Simulation summary

compound  system  method  remark  centre-to-ligand Zr–C distance [angstrom]  length of the shortest bond between central Zr and ligand O [angstrom]  longest center-to-ligand Zr–O distance [angstrom]  smallest C–Zr–O valence angle [°]  max. bond angle C-Zr-O [°]  narrowest O–Zr–O angle [°]
gaseous Zr(tBu)(OMe)3⁻  doublet, anion of: (tert-butyl)trimethoxozirconium  ωB97X-D3(BJ)  the ion is at best metastable  2.327  1.999  2.016  90  127  98